| Formula | Space group | Functional | Elastic constant C33 [GPa] | Elastic constant C44 [GPa] | Poisson's ratio (Hill average) |
|---|---|---|---|---|---|
| YTaAs | I4/mmm, tetragonal | GGA-PBEsol | 230.2 | 72.25 | 0.275 |